Simulation summary

With LAK on r2SCAN geometries, we obtain for an O atom (bonded to 1 Ga and 3 Zn; 3.74 Å from the defect) at interstitial H (charge +1; as a hydroxyl; nearest metals Ga at 2.3 Å, Zn at 2.5 Å, In at 2.6 Å, In at 2.9 Å and Ga at 2.9 Å) in amorphous indium gallium zinc oxide with an atomic ratio of In:Ga:Zn = 1:3:6 (remark: such values missed their lab check; a learned potential made the glass; the sign means little, as η is near 1) a ¹⁷O C_Q of 1.82 MHz. Calculations on an isolated 0.23 nm thick (112) slab of titanium trialuminide (#139) (D022 structure, 1 atomic layer, 300 K, current along [11-1]) with PBEsol on rescaled r2SCAN geometries (remark: not checked against measurements) yield a width-normalised Sharvin conductance G_Sh/W of 2.63 G₀/nm, a ballistic conductance per unit cross-sectional area of 0.894 ×10¹⁵ S/m², a Sharvin conductance per unit area relative to the bulk value of 1.74, a fraction of bulk conductivity at the same constant scattering time of 1.85 and a percentage of ballistic conductance carried by majority-spin electrons of 70 %. With DFT (r2SCAN), we obtain for an O atom (bonded to 1 In and 2 Zn at 1.89 to 2.12 Å) in amorphous indium gallium zinc oxide with an atomic ratio of In:Ga:Zn = 2:2:1 (quenched sample no. 2, free of defects) (remark: such values missed their lab check; a learned potential made the glass) a ¹⁷O C_Q of 4.65 MHz and an EFG asymmetry parameter η of 0.53. With r2SCAN+rVV10, we obtain for the etch step (*N)SiF3 + FNO(g) → *N(NO) + SiF4(g) (FNO breaking the last Si-N back bond; once the site has reacted with 2 HF) on amorphous Si3N4 with F and NH surface densities of 4.3 and 4.3 nm⁻², respectively (Si site with initial Si-F bond lengths of 1.57, 1.58 and 1.58 Å and Si-N of 1.67 Å, cleavage of the 1.67 Å bond, 1.16 nm² surface cell) (remark: this method missed its lab check on barriers; a lower path may exist; its edge-sharing tetrahedra may be unusually reactive; one patch of a glass that a learned potential made; one site of one small amorphous model; the surface is metastable, as it has a lower form) a ΔE‡ relative to the adsorbed reactants of 0.42 eV, a barrier height relative to the separated reactants of -0.06 eV, a ΔE‡_rev (adsorbed products → TS) of 1.18 eV and an effective barrier (largest energy rise from an earlier to a later state along the pathway, including desorption) of 0.45 eV. With rev-vdW-DF2//r2SCAN+rVV10, we obtain for MoCl5 adsorbed on a full inhibitor layer of isopropanol (bound by iPrOH → C3H7O* + ½ H2; 3.9 per nm²), less one molecule per cell, on clean Mo(110) (A = 1.54 nm² per cell) (remark: not checked against measurements; the inhibitors move aside, over an unknown barrier) a molecular ΔE_ads (negative for binding) of -4.98 eV. With r2SCAN-D4//ωB97X-D3(BJ), we obtain for I⁻ production by DEA to gas-phase SiHCl2I with SiHCl2 as the neutral fragment (remark: not checked against measurements) a 0 K thermochemical threshold energy of 0.03 eV. Calculations on the gas-phase dissociative electron attachment e⁻ + GeMe(OMe)2 → Ge(OMe)2 + CH3⁻ with PBE0-D3(BJ)//ωB97X-D3(BJ) (remark: not checked against measurements) yield a 0 K thermochemical threshold energy of 1.12 eV. Calculations on the gas-phase dissociation BH3(OMe2) → BH2(OMe2) + H with B2GP-PLYP-D3(BJ)//ωB97X-D3(BJ) (remark: not checked against measurements) yield a D_0 of 4.28 eV. Calculations on H_Se in free-standing monolayer 1T-PtSe2 with hybrid DFT (HSE06) (remark: depends on the cell's size; a hybrid suits the metal reservoir poorly; not checked against measurements) yield an uncharged-defect formation energy (μ from H2 gas and solid Se) of 1.95 eV. With r2SCAN+rVV10, we obtain for acetone adsorbed on bare TiN(100) (coverage 0.86 per nm², intact) an E_def,surf of 1.28 eV, a distortion energy of the adsorbate, E_dist,ads of 2.78 eV, an adsorbate-surface interaction energy relative to the deformed fragments of -5.39 eV and an E_c^nl contribution to E_ads of -0.36 eV. With r2SCAN+rVV10, we obtain for polar orthorhombic (Pca21) HfO2 with Sc on 12.5% of the cation sites and Ta on 12.5% of the cation sites (fully relaxed, one Hf24Sc4Ta4O64 special quasirandom structure (SQS), single-domain, x_1 along the long axis and x_3 along P, with P referenced to fluorite) (remark: not checked against measurements) a 33 component of the piezoelectric stress tensor e of -1.39 C m⁻², a 31 component of the piezoelectric stress tensor e of -1.86 C m⁻², a 32 component of the piezoelectric stress tensor e of -1.54 C m⁻², a 15 component of the piezoelectric stress tensor e of -0.31 C m⁻² and a 24 component of the piezoelectric stress tensor e of 0.64 C m⁻². Calculations on the reaction BH3(g) → BH2* + H* (dissociative adsorption; BH2 goes to the Ge atom and H to the Si atom) at neighbouring atoms of two dimers in one row (bare Si and bare Ge) on 2×1 reconstruction of the clean Si(001) surface (A = 2.36 nm² per surface cell) with RPBE//r2SCAN+rVV10 (remark: r2SCAN+rVV10 missed its lab check on barriers; a higher saddle may lie on the way; the saddle covers only a later part of the step) yield a forward reaction barrier from the adsorbed state of 1.13 eV, a transition state energy with respect to the isolated reactants of -0.50 eV and an E_a,rev of 0.33 eV.